First-principles data

Within r2SCAN on HSE06 geometries, the magnesium-titanium pair (Mg_Hf–Ti_Hf) in ordered Hf0.5Zr0.5O2 [Pc] (polar orthorhombic phase, Hf and Zr in alternate (001) planes, charge -1, spin 1/2, about C1 symmetry, nucleus: O with 1 Mg at 2.10 Å, 1 Hf at 2.28 Å and 1 Zr at 2.29 Å, with the most spin) (remark: this charge is never the stable one; in a test radical the isotropic part was over 25% off the all-electron value) is found to have an a_iso(¹⁷O) of -95.9 MHz and an axial component of the ¹⁷O hyperfine tensor, (A∥ − A_iso)/2 of -119 MHz.

The reaction Si-O + CH3OH → Si-OCH3 + H-O of one molecule with one Si-O bond in a-SiOCN (11 at.% H, Si40O40N18C10H14 supercell) (single 1.63 Å bond picked for low TS energy, attacked Si 4-fold coordinated by O, leaving O 2-fold coordinated by Si, bond angle at that O 144°) was studied in rev-vdW-DF2 on r2SCAN+rVV10 geometries (remark: not checked against measurements; the glass is a bond-switching model), where its E(pre-reaction complex) − E(empty glass) − E(free molecule) equals -0.80 eV.

Within RPBE//rev-vdW-DF2, SiH3CH3(ads) → CH3(ads) + SiH3(ads) on Si-terminated MoSi2(112) (tetragonal phase) precovered with 8.1×10¹⁴ Cl atoms/cm² (in-plane cell area 1.24 nm²) (remark: not checked against measurements; the surface itself rearranges; the layer rearranges into a higher form than its reference, and a lower one may exist; the layer has a lower arrangement that the search missed; may include a further rebuilding of the surface) is found to have a ΔE_rxn (species adsorbed separately) of 1.40 eV.

Within r²SCAN, B trapped at a vacancy of Nb in NbSi2 [P6222] (B next to 4 Si, including the vacancy's formation, B taken from α-rhombohedral B, removed Nb referred to the pure element) (remark: not checked against measurements) is found to have a solution energy without ZPE correction of 4.30 eV.

the gas-phase reaction SiBr4 + CH3CH2OH → SiBr3OCH2CH3 + HBr was studied in CCSD(T)//ωB97X-D3(BJ), where its enthalpy of reaction at 298 K equals -41.0 kJ/mol.

C on O's site with added H near the interface of amorphous HfO2 on amorphous In3GaZn2O8 (0.5 Å into the amorphous In3GaZn2O8 from interface 1) was studied in HSE (remark: one site in one model; this method missed its lab check), where its C-13 Fermi-contact coupling constant of the atom with the highest spin density, charge state 0 equals 62.7 MHz.

Within HSE, interstitial H near the interface of Al2O3 on Al0.25Ga0.75N(0001) (5.0 Å into the Al0.25Ga0.75N from interface 2, the N face, (000-1), of Al0.25Ga0.75N against Al2O3, bonded to 1 N at charge +1, bonded to 1 Al + 2 Ga at charge -1) (remark: one site in one model; a metastable level; this method missed its lab check) is found to have a defect transition level above the valence band of Al0.25Ga0.75N for charge 0 → -1, without lattice relaxation after the transition of 3.28 eV, an E(q = -1, geometry of q = 0) − E(q = -1, relaxed geometry) of 1.21 eV, a defect transition level above the valence band of Al0.25Ga0.75N for charge -1 → 0, without lattice relaxation after the transition of 1.07 eV, an E(q = 0, geometry of q = -1) − E(q = 0, relaxed geometry) of 1.00 eV and a mass-weighted structural difference between the equilibrium geometries in charge states 0 and -1 of 2.0 amu^½ Å.

the gas-phase ligand exchange GaH2F + SiH4 → GaH3 + SiH3F was studied in transition-state theory with Eckart tunneling on ωB97M-V//ωB97X-D3(BJ) (remark: not checked against measurements), where its decadic logarithm of the fraction of reactive collisions in the infinite-pressure limit at 100 °C equals -7.0, its decadic logarithm of the fraction of reactive collisions in the infinite-pressure limit at 200 °C equals -6.3, its decadic logarithm of the fraction of reactive collisions in the infinite-pressure limit at 300 °C equals -5.8 and its decadic logarithm of the fraction of reactive collisions in the infinite-pressure limit at 400 °C equals -5.4.